Calculated properties

Task: estimate the r2SCAN with HSE06's shift result for a-La₂O₃–HfO₂–Ta₂O₅ (41.3 mol% La₂O₃, 41.3 mol% HfO₂, 17.5 mol% Ta₂O₅) (remark: a learned potential made the glass).
Answer: theoretical E_g (Tauc) 5.24 eV and real part of the refractive index at 633 nm 2.051